DFT (r2SCAN) gives pseudowollastonite-type barium germanate [C2/c] (species: CO2, start: crystal) an energy given off on taking up CO2 of 1.48 eV per molecule and a mass that the first step takes up as CO2 of 12.8 %.
hybrid DFT (HSE06) gives hexagonal perovskite Ba5Ta4O15 an energy given off on taking up CO2 of 1.71 eV per molecule.